Calculated properties

Compound	Symmetry	Method	Result
Mg$_8$Hg$_7$CdZn$_{16}$S$_{32}$ (100) surface	#111	DFT (r2SCAN)	surface formation energy 0.6 J m⁻²
Ti$_4$Ga$_5$Sn	#83	DFT (r2SCAN)	magnetic moment 0.0 μB per atom
TiTeS	P3m1	r2SCAN+rVV10	formation energy -1.2 eV/atom
ScHf$_4$N$_5$	#87	DFT (r2SCAN)	ρ$_{calc}$ 11.95 g/cm3; decomposition energy (negative if stable) 10 meV per atom; cohesive energy per atom 7.33 eV/atom; N(E$_F$) 0.27 per eV per atom